ωB97M-V/C-PCM//B3LYP-D4 gives aqueous-phase Zr–O bond scission by HF + H₃O⁺ in the ZrO₂ model cluster Zr(OH)₂F-OZr(OH)₃ (route starting with metal binding of the new group, in 1 M pre-associated etchant with 3 extra explicit solvent waters) (remark: this method missed its lab check; includes the metal's uptake of water; the metal may hold too few waters; forms with a further bridge, which can be much lower, were left out) a reactant-complex free energy at 25 °C, referenced to the free reactants of -179.2 kJ/mol, a G_rel of the 1st TS (forming Zr–F bond, 25 °C, zero at separated reactants) of -152.9 kJ/mol, a Gibbs free energy of TS2 (2 H transfers) relative to the separated reactants at 25 °C of -185.8 kJ/mol and a Gibbs free energy change from the isolated reactants to transition state 3 (zirconium–oxygen bond scission) at 25 °C of -177.0 kJ/mol.

DLPNO-CCSD(T)/CBS//B3LYP-D4 plus ωB97M-V/SMD solvation with no outer waters and a literature proton hydration energy gives the reaction of [Sc(SO₄)(H₂O)₅]⁺ with H₂O in water to give [Sc(SO₄)(OH)(H₂O)₅] and H⁺ (ligand, in any protonation state: sulfate) (remark: the same calculation in ωB97M-V/SMD missed its lab check; the method's mean absolute error on like measurements is 4.4 log units) a dissociation constant (pKa, 25 °C) of 8.7.

LAK on r2SCAN geometries gives a Zn atom (neighbours O at 1.92, 1.92, 2.03 and 2.23 Å; nearest metal In at 3.08 Å; 2.61 Å from the defect) at an O vacancy (charge +2; the missing O was bonded to 1 In, 1 Ga and 2 Zn; nearest metals In at 2.2 Å, Zn at 2.3 Å, Ga at 2.5 Å, Zn at 2.6 Å and In at 3.6 Å) in In-Ga-Zn oxide (amorphous, 3:2:1 metal atomic ratio) (remark: such values missed their lab check; a learned potential made the glass; includes a lasting rearrangement of the glass) a zinc-67 quadrupolar coupling C_Q of 43.7 MHz and an electric field gradient asymmetry parameter of 0.69.

r2SCAN on HSE06 geometries predicts that the complex formed by substitutional Ba on the Hf site and substitutional Ba on the Hf site in monoclinic hafnium oxide in P2₁/c, #14 (charge -1, spin 1/2, about C1 symmetry, nucleus: Ba with 9 O at 2.35 to 3.32 Å, part of the defect, 2.57 Å from the atom with the most spin) (remark: this charge is never the stable one) has a quadrupole coupling constant eQV_zz/h of ¹³⁷Ba of -104 MHz and a Voronoi spin population of the atom of -0.003 electrons.